{"compound": "Ba4GaBi8", "space_group": "Pmm2", "method": "r2SCAN+rVV10", "electrons per atom (filled shells, Ba 5p)": 6.0, "band centre from the Fermi level (filled shells, Ba 5p) [eV]": -13.94, "electrons per atom (filled shells, Ga 4s)": 1.4, "band centre from the Fermi level (filled shells, Ga 4s) [eV]": -5.83, "electrons per atom (filled shells, Ga 4p)": 2.1, "electrons per atom (filled shells, Bi 6s)": 1.9}